Crystal, Case, Theory, Remark, ΔE_tot w.r.t. AbA BaB stacking [meV per unit cell]
"WSSe-on-MoSe₂ bilayer in metal-over-metal AbA CbC stacking (S-W-Se, S facing MoSe₂)", "stacking written from the bottom layer up, anion sites capitalized, lattice mismatch fully accommodated by strain", RPA@PBEsol on r²SCAN+rVV10 geometries, "not checked against measurements; sensitive to the layer spacing, which this method didn't relax", 17.29